DFT results

| formula | functional | C-H distance in the transition state (breaking bond) [Å] | magnitude of the transition state's imaginary frequency (rigid slab) [cm-1] | net Bader charge on the adsorbate in the transition state [e] | zero-point correction to the forward barrier [eV] |
|---|---|---|---|---|---|
| elementary step cyclo[CCH(O)CH$_2$CH$_2$CHCHCH$_2$CH$_2$]* → cyclo[CCH(O)CH$_2$CH$_2$CCHCH$_2$CH$_2$]* + H* on the Rh(100) surface | rev-vdW-DF2 | 1.57 | 773 | -0.74 | -0.15 |